Calculated properties

* Re6RuCN2 [No. 187], rich: C: r2SCAN surface energy of the lowest termination of the easiest face at the C-rich limit 1.21 J/m², work function of the lowest termination of the easiest face at the C-rich limit 6.84 eV
* zinc nickel oxide Zn2NiO4 [No. 65]: r2SCAN shear modulus 47 GPa, Young's modulus 128 GPa
* titanium tantalum gold boride Ti2TaAu2B4 [No. 164]: r2SCAN density 11.20 g/cm³, energy above competing phases 99 meV/atom, cohesive energy 6.18 eV/atom, states at Fermi level 0.44 per eV per atom
* AgAu2V3O12 [C2/c]: r2SCAN magnetic moment 0.0 μB per atom
* scandium indium selenide Sc2InSe [No. 194], (10-10)-oriented surface: the study of adsorption in HSE06+D4 (starting from r2SCAN's structures) adsorption energy of O by HSE06+D4 -1.92 eV
* hafnium niobium carbide Hf5NbC6 [No. 151]: r2SCAN formation energy -1.0 eV per atom
* TiO(SO4)·H2O [No. 2]: GW (G0W0 from r2SCAN) calculated band gap 5.6 eV
* RuOsB2 [P-6m2]: r2SCAN formation energy -0.3 eV per atom
* manganese iron germanide Mn9Fe11Ge12 [No. 12]: r2SCAN magnetic moment 0.7 μB per atom
* Cu2Au3Al12Si [C2/m]: r2SCAN volume 17 Å³ per atom
* intermetallic NdMo2Fe10 [No. 71]: r2SCAN (remark: 4f moments left out) magnetic moment 1.8 μB per atom; vs experiment: NdMo2Fe10 (ThMn12 type, I4/mmm): saturation moment per atom 1.26 μB (4.2 K)
* (100)-oriented Hg5Ga16Ge3As24 surface [No. 25]: r2SCAN surface energy 0.6 J/m²
* niobium oxide Nb24O25 [No. 123]: r2SCAN magnetic moment 0.0 μB per atom
* LaCo4AlO3N [No. 99]: r2SCAN (remark: the magnetic order is undecided) lead of parallel spins over the best other order 0.0 meV per magnetic atom
* Nb12Sb7Te21 [No. 160]: r2SCAN+rVV10 volume 24 Å³ per atom
* RuAl2 [Fddd], (001) surface: r2SCAN surface energy 2.1 J/m²
* α-GeTe [R3m], (01-15) surface: r2SCAN+rVV10 surface energy 0.4 J/m²
* Lu4Zr3O10SCl2 [No. 6]: G0W0 from r2SCAN (with r2SCAN's spin-orbit coupling added) calculated least direct gap by G0W0 with spin-orbit coupling 5.18 eV, calculated excess of the least direct gap over the band gap by G0W0 with spin-orbit coupling 0.00 eV
* (013)-oriented Pd2RhSbTe2 surface [No. 62]: r2SCAN (remark: perhaps lowered by a distortion) surface energy 0.5 J/m²
* tungsten molybdenum oxide WMoO6 [No. 11]: r2SCAN+rVV10 calculated band gap 2.0 eV
* scandium rhodium oxide ScRhO3 [No. 73], (111)-oriented surface, against: GaN: r2SCAN semilocal ionisation energy 5.36 eV, semilocal electron affinity 4.50 eV
* Al2TeS4 [No. 124]: r2SCAN density 2.96 g/cm³, cohesive energy 3.79 eV/atom, states at Fermi level 0.401 per eV per atom
* HfAs2 [Pnma], (210) surface: r2SCAN surface energy 1.0 J/m²
* Ni3GaSb [P-6m2]: r2SCAN magnetic moment 0.0 μB per atom
* ZnTeO4 [No. 14]: HSE06 magnetic moment 0.0 μB per atom
* aluminum rhodium sulfide Al3RhS6 [No. 43]: r2SCAN+D4 calculated band gap 1.3 eV
* Zn2Ga2O5 [Cmcm]: r2SCAN volume 11 Å³ per atom
* La3Ge2Si [Pnma]: r2SCAN density 6.13 g/cm³, energy above competing phases 28 meV/atom, cohesive energy 4.92 eV/atom, states at Fermi level 0.73 per eV per atom
* zinc beryllium telluride ZnBe3Te4 [No. 121], (110)-oriented surface: r2SCAN+rVV10 surface energy 0.5 J/m²
* cesium silver telluride CsAgTe [No. 129], (001)-oriented surface: r2SCAN+rVV10 semilocal ionisation energy 1.79 eV, semilocal electron affinity 0.56 eV
* CsGaOF2 [No. 57]: HSE06 calculated band gap 5.6 eV
* Na3In2V3O12 [Ia-3d]: r2SCAN magnetic moment 0.0 μB per atom